Fd-3m Lu2Sn2O7(110) on Pm-3m CsAu(110) by r2SCAN+rVV10 → separation work 0.974 J/m², minimum interfacial distance 2.63 angstrom, interfacial dipole 1.09 eV
Zr(0001) grown on Ga(100) by r2SCAN+rVV10 → separation work 3.16 J/m², minimum interfacial distance 2.73 angstrom, contact potential -0.179 eV